At the r²SCAN+rVV10 level, PdSiSe$_{3}$ in C2/m, no. 12 shows a bulk elastic modulus of 26 GPa. According to DFT (r2SCAN), Co$_{2}$Ir$_{3}$ in R$\bar{3}$m, no. 166 has a bulk elastic modulus of 299 GPa.